Calculations on HfZrNi4Si4 in No. 65 (superlattice period 1 + 1) with DFT-r2SCAN yield an avg. distance from Zr to its 16 NNs of 2.966 Å.